Calculated properties

r2SCAN+rVV10 gives a free-standing (111) film of 2 cation layers cut from polar orthorhombic (Pca21) HfO2 (polar axis c, with 4 × (O replaced by 2 F) on each face per 45 Å² cell) (remark: not checked against measurements; it may have no barrier to the lower form; only metastable) a normalised mid-film polar displacement δ/δ_bulk along the bulk displacement direction of 90 %, an absolute in-plane polar displacement of the cations with respect to the anions at mid-film of 0.242 Å and a polar cation shift u_⊥ w.r.t. anions (film center, toward the + face) of 0.116 Å.
RPBE on rescaled r2SCAN geometries predicts that a free-standing 1.86 nm thick (110) film of cubic ruthenium monosilicide (RuSi) (Pm-3m) (9 atomic layers, 300 K, current along [1-10]) (remark: not checked against measurements) has a ballistic electrical conductance per unit width with a rigid -0.2 eV shift of the Fermi level of 12.5 G₀/nm, a ballistic electrical conductance per unit width with a rigid -0.1 eV shift of the Fermi level of 12.1 G₀/nm, a ballistic electrical conductance per unit width with a rigid +0.1 eV shift of the Fermi level of 10.6 G₀/nm and a ballistic electrical conductance per unit width with a rigid +0.2 eV shift of the Fermi level of 8.96 G₀/nm.
RPBE//rev-vdW-DF2 gives the reaction Ru(PhEt)* → Ru(cyclo[C(CH2CH2)CHCHCHCHCH])* + H* on Ru(10-15) precovered with 13.3 O per nm² (1.35 nm² cell, PhEt: ethylbenzene) (remark: this method puts whole depositions too far uphill; the layer rearranges into a higher form than its reference, and a lower one may exist; the search may have missed a lower arrangement of the layer) an energy of reaction with all species adsorbed separately of 1.48 eV.
DFT-LDA predicts that Zn-doped polar orthorhombic Hf0.5Zr0.5O2 (Pca2₁) with Zn on 3.12% of cation sites and charge-compensating vacancies on 1.56% of O sites ((111) film at -2% biaxial strain, one quasi-random Zr16Hf15ZnO63 cell, uniform polarization reversal through the tetragonal structure) (remark: not checked against measurements; the tetragonal structure is distorted) has a ferroelectric switching barrier of 39.1 meV per formula unit, a ΔE between final and initial polarization states, E_final − E_initial, with dopants kept on their original sites of 12.4 meV per formula unit and a c-axis spontaneous polarization, half the polarization change on switching of 54.7 μC cm⁻².
HSE06 on r2SCAN geometries predicts that a Zn atom (bonded to 4 O; 3.66 Å from the defect) at an O vacancy (charge 0; the missing O was bonded to 3 In and 1 Zn; nearest metals Zn at 1.6 Å, In at 2.1 Å, In at 2.3 Å, In at 2.8 Å and In at 2.9 Å) in a-In–Ga–Zn–O with cation ratio In:Ga:Zn = 5:1:6 (remark: such values missed their lab check; a learned potential made the glass; the sign means little, as η is near 1) has a ⁶⁷Zn quadrupolar coupling constant C_Q of -18.2 MHz.
r2SCAN meta-GGA predicts that an O atom (neighbours Ga at 1.86 Å (which has 5 O), Ga at 1.87 Å (4 O), Ga at 1.88 Å (3 O); 2.85 Å from the defect) at an O vacancy (charge +1; the missing O was bonded to 3 Ga; nearest metals Ga at 1.6 Å, Ga at 2.1 Å, Ga at 2.2 Å, Ga at 3.1 Å and Zn at 3.3 Å) in amorphous Ga-Zn oxide (Ga:Zn = 2:1) (remark: a learned potential made the glass; this form is never the stable one in HSE06) has a l = 0 component of the spin population in the atom's PAW augmentation sphere of 0.006 electrons and a l = 1 projected spin population in the atom's PAW augmentation sphere of 0.053 electrons.
r2SCAN+rVV10 predicts that the reaction OH* + MeOH → OMe* + H2O (surface group's replacement) on hydroxylated wurtzite ZnO(0001) (5.6 bridging OH nm⁻²) (1.08 nm² cell) (remark: the polar slab has an unscreened field; the saddle may be that of another motion) has a transition-state interatomic distance of the H–O bond made in the reaction of 1.36 Å, a transition-state interatomic distance of the Zn–O bond made in the reaction of 2.04 Å, a d(O–H) at the TS (bond cleaved) of 1.09 Å, a length of the shortest of 3 scissile Zn–O bonds in the TS geometry of 2.00 Å, a TS bond length r(Zn–O), longest of 3 bonds broken in the reaction of 3.28 Å and a minimum possible magnitude of the imaginary frequency at the saddle point of 41 cm⁻¹.
PW6B95-D3(BJ)//ωB97X-D3(BJ) gives the reactant complex of the gas-phase reaction HfCpCl3 + Si(NH2)(OSiH3)3 → Hf(NHSi(OSiH3)3)CpCl2 + HCl (singlet; second reactant: a molecular model of an amino group on oxide; surface modeled: silicon oxynitride) (remark: not checked against measurements) a relative enthalpy at 298 K (vs. separated reactants) of -107.1 kJ mol⁻¹.
r2SCAN meta-GGA predicts that a Zn atom (bonded to 4 O; to 5 O without the defect; 2.59 Å from the defect) at an O vacancy holding one H (charge -1; as H on metal; the missing O was bonded to 1 In, 1 Ga and 2 Zn; nearest metals Ga at 1.9 Å, Zn at 2.1 Å, In at 2.4 Å, Zn at 2.6 Å and In at 3.3 Å) in a-In–Ga–Zn–O with cation ratio In:Ga:Zn = 1:1:4 (remark: not checked against measurements; a learned potential made the glass; it may ionize in a larger cell; metals trap two of the electrons, and in HSE06 such forms are almost never as stable as charge +1; without the cell's charged background, about 0.2 eV higher per unit of positive charge; with the core hole its sign may differ) has an initial-state Zn 1s core-level binding energy shift relative to the Zn average in the defect-free film of 0.04 eV and a change in the atom's initial-state Zn 1s binding energy on introducing the defect of -0.12 eV.
rev-vdW-DF2 gives HCOO adsorbed on Mo(321) precovered with 2.4 (Cp) per nm² (1.67 nm² cell) (remark: this method missed its lab check on clean surfaces; the layer has a lower arrangement that the search missed; the clean surface's cell may differ in width) a shift in adsorption energy vs. the clean surface (positive if weaker) of 0.15 eV.
DD-PBE0 on HSE06 geometries predicts that the complex formed by Sc replacing Si and F replacing C in 4H-silicon carbide (P63mc) (4H polytype, charge +1, spin 1/2, on the hexagonal site of C and the quasi-cubic site of Si, about Cs symmetry, nucleus: Sc with 4 C at 2.08 to 2.94 Å and 1 F at 2.12 Å, part of the defect, 3.0 Å from the atom with the most spin) (remark: transition-metal guests' couplings missed their lab check) has an isotropic ⁴⁵Sc hyperfine coupling constant A_iso of 59.1 MHz and an axial anisotropic part b of the scandium-45 hyperfine tensor (A∥ = a + 2b) of 11.5 MHz.
PBEsol on r2SCAN+rVV10 geometries predicts that perovskite BaZrO3 with 1 Sc for Zr and 1 interstitial H in 8 formula units (lowest arrangement found, stress-free, space group Pm, pseudocubic axes a ≤ b ≤ c) (remark: not checked against measurements) has an a-axis Born effective charge averaged over the Ba atoms of 2.73 e, a ⟨Z*_bb⟩ of Ba of 2.76 e, a mean cc component of the Born effective charge tensor of Ba of 2.75 e, an a-axis Born effective charge averaged over the Zr atoms of 6.05 e, a ⟨Z*_bb⟩ of Zr of 5.89 e and a mean cc component of the Born effective charge tensor of Zr of 6.05 e.
LC-ωPBE-D3(BJ)/SMD//B3LYP-D4 gives the aqueous cleavage of the Ge-Ge bond of Ge(OH)2-Ge on an edge of a ten-atom cage cut from germanium and capped with H, as on a (100) face (a cluster model of germanium) by HF2⁻ (3 further explicit waters, etchant at 1 mol/L, associative path) (remark: this method missed its lab check; ωB97M-V's barriers for Ge and SiGe are far above those from measured etch rates) an overall free-energy barrier ΔG‡ (25 °C, largest climb from the reactants or any earlier minimum) of 132.7 kJ mol⁻¹ and a log10 of the per-bond transition state theory rate in s⁻¹ at 25 °C in 1 M etchant of -10.5.
transition-state theory with Eckart tunneling on CCSD(T)//ωB97X-D3(BJ) gives the gas-phase ligand exchange GaH2F + SiH4 → GaH3 + SiH3F (remark: not checked against measurements; its basis overbinds saddles with such heavy atoms, so the barrier is probably too low) a log10 of the high-pressure-limit rate constant (cm³ molecule⁻¹ s⁻¹) at 100 °C of -16.5, a log10 of the high-pressure-limit rate constant (cm³ molecule⁻¹ s⁻¹) at 200 °C of -15.7, a log10 of the high-pressure-limit rate constant (cm³ molecule⁻¹ s⁻¹) at 300 °C of -15.1 and a log10 of the high-pressure-limit rate constant (cm³ molecule⁻¹ s⁻¹) at 400 °C of -14.7.
LAK on r2SCAN geometries gives an O atom (bonded to 1 In and 2 Ga at 1.88 to 2.14 Å) in a-In-Ga-O (cation ratio In:Ga = 2:1) (defect-free, quenched sample 7) (remark: such values missed their lab check; a learned potential made the glass) a ¹⁷O quadrupole coupling constant (C_Q) of 5.26 MHz.
r2SCAN+rVV10 gives the ligand transfer F* + AlCl(CH3)2 → Cl* + AlF(CH3)2, which hands Cl to a top Zr atom (originally bonded to 6 F) on amorphous ZrF4 (1.39 nm² cell) (remark: one site of one small amorphous model) a length of the newly formed Cl-Zr bond in the product of 2.32 Å.
harmonic transition-state theory on optB88-vdW//rev-vdW-DF2 predicts that C2H5* → CH3* + CH2* on Co/Si-terminated CoSi2(110) (remark: the same calculation in rev-vdW-DF2 missed its lab check on barriers) has a log10 of the rate constant of the forward reaction in s⁻¹ at 200 °C of -2.7, a log10 of the rate constant of the forward reaction in s⁻¹ at 300 °C of 0.0, a log10 of the rate constant of the forward reaction in s⁻¹ at 400 °C of 1.9 and a log10 of the reverse rate constant in s⁻¹ at 300 °C, per site at unit coverages of -2.3.
optB88-vdW on rev-vdW-DF2 geometries gives an ordered monolayer of the phosphonic acid C6H2F5O3P (R-PO(OH)2 → RPO3H* + ½ H2, R = pentafluorophenyl) on adsorbate-free Al(111) surface (2.9 molecules per nm², 1 per cell) (remark: this kind of calculation missed its lab check; such changes were mostly too negative; noisy by about 0.05 eV; a thicker slab binds a little more weakly) a work function difference (coated minus uncoated) of -0.30 eV.
PBEsol on HSE06 geometries gives the complex formed by a Be interstitial and Mn replacing Ga in hexagonal gallium nitride (charge +1, spin 5/2, about Cs symmetry, nucleus: Ga with 4 N at 1.90 to 1.96 Å, 3.0 Å from the atom with the most spin, mean of 2 alike) (remark: the isotropic part lacks core polarization) a Fermi contact term for ⁶⁹Ga of 9.99 MHz and an axial hyperfine coupling constant b of ⁶⁹Ga (with A∥ = a + 2b) of 0.87 MHz.
transition-state theory on r2SCAN+rVV10 predicts that the reaction Al-O + CH3OH → Al-OCH3 + H-O of one molecule with one Al-O bond in a-LaAlO3 (at one 1.75 Å bond picked as typical, with the attacked Al bonded to 4 O, and the leaving O to 2 Al and 2 La at angles of 85°, 121° and 126° to the bond) (remark: not checked against measurements; a learned potential made the glass; other bonds change too; may be several orders of magnitude too high; the search is unsure in glasses with a metal; includes the molecule's move from another atom, where it may react more easily; the attacked bond doesn't fully break; a higher saddle may lie on the way; no tunnelling or back reaction) has a log₁₀ k (k in s⁻¹, from the reactant complex, 25 °C) of 1.9.
DD-PBE0 on HSE06 geometries gives Hf on Al's site next to Sc on Al's site in wurtzite AlN (P63mc) (charge -1, spin 1, about Cs symmetry, nucleus: Al with 4 N at 1.87 to 1.92 Å, 4.63 Å from the atom with the most spin) (remark: the sign means little, as η is near 1) a ²⁷Al nuclear quadrupole coupling constant (NQCC) of -1.65 MHz.
r2SCAN molecular dynamics gives the recoil ejection of Ga(OH) from the surface of reconstructed amorphous InGaZnO4 with OH (kick along the outward normal to the group Ga(OH) as a whole, which has 3 Ga-O bonds to the surface and whose Ga lies 2.48 Å below the highest atom, 1.16 nm² cell at 0 K, one trajectory after a recoil of 16.61 eV, the departing fragment being the kicked atoms with any ligands that hung on them, less any that have broken away) (remark: may be off, as the trajectory didn't conserve energy well; a learned potential made the glass) a F_restore on the departing fragment, t = 8.73 fs of 4.11 eV/Å, a F_restore on the departing fragment, t = 17.73 fs of 5.12 eV/Å, a F_restore on the departing fragment, t = 28.23 fs of 5.21 eV/Å, a F_restore on the departing fragment, t = 38.73 fs of 4.69 eV/Å, a F_restore on the departing fragment, t = 52.23 fs of 2.87 eV/Å and a F_restore on the departing fragment, t = 65.73 fs of 1.52 eV/Å.
r2SCAN ΔSCF on r2SCAN+rVV10 geometries predicts that an N atom (bonded to 3 C, and to Zr of the surface) of intact adsorbed NEt3 on hydroxylated monoclinic ZrO2(-111) surface (4.5 bridging OH/nm²) (coverage 0.75 per nm²) (remark: not checked against measurements) has a core-level N 1s binding-energy shift (relative to N bonded to 3 C in gaseous NEt3) of -0.17 eV, an initial-state part of the N 1s shift (relative to N bonded to 3 C in gaseous NEt3) of 1.16 eV and a final-state (screening) part of the N 1s shift (relative to N bonded to 3 C in gaseous NEt3) of -1.33 eV.
HSE06 ΔSCF on r2SCAN geometries predicts that a Ga atom (with a share of the trapped electrons; neighbours O at 1.83, 1.83 and 1.96 Å; nearest metal In at 2.63 Å; 1.67 Å from the defect) at an O vacancy with one H 3.9 Å away (charge -1; as H on metal; the missing O was bonded to 1 In and 2 Ga; the metals nearest to the vacant site are In at 1.4 Å, Ga at 1.7 Å, Zn at 2.2 Å, Ga at 2.8 Å and Zn at 3.6 Å) in a-In–Ga–Zn–O with cation ratio In:Ga:Zn = 1:2:1 (remark: not checked against measurements; a learned potential made the glass; metals trap two of the electrons, and in HSE06 such forms are almost never as stable as charge +1; without the cell's charged background, about 0.2 eV higher per unit of positive charge) has a Ga 2p binding energy relative to the average for gallium in the defect-free film of -0.52 eV.